According to ωB97X-D3(BJ), gaseous TeMe(vinyl)⁻ (doublet, in loosely held pieces, anion of: methyl(vinyl)tellurium) (remark: the ion is at best metastable) has a q_Hirshfeld(Te) of -0.60 e and an unpaired spin population on tellurium from Hirshfeld analysis of 0.00.

According to ωB97X-D3(BJ), gaseous TeMe(NCO)⁺ (doublet, cation of: (isocyanato)(methyl)tellurium) has a q_Hirshfeld(Te) of 0.79 e, a methyl ligand charge (Hirshfeld) of 0.17 e, a Hirshfeld charge on the isocyanato ligand of 0.04 e, an unpaired spin population on tellurium from Hirshfeld analysis of 0.77, a Hirshfeld spin population on CH₃ of 0.05 and a Hirshfeld spin population on the isocyanato ligand of 0.18.

At the ωB97X-D3(BJ) level, gaseous TeMe2⁻ (doublet, anion of: dimethyltellurium) (remark: the ion is at best metastable) shows a q_Hirshfeld(Te) of -0.43 e, a least positive Hirshfeld charge on one methyl ligand of -0.37 e, a maximum Hirshfeld charge on a single methyl ligand of -0.20 e, an unpaired spin population on tellurium from Hirshfeld analysis of 0.46, a minimum Hirshfeld spin population on a single methyl ligand of 0.05 and a highest Hirshfeld spin population among the methyl ligands of 0.49.

At the ωB97X-D3(BJ) level, gaseous TeH(OMe) (name: hydrido(methoxo)tellurium) shows a q_Hirshfeld(Te) of 0.18 e, a Hirshfeld charge of the monatomic H ligand on the Te center of 0.00 e and a Hirshfeld charge on the methoxy ligand of -0.17 e.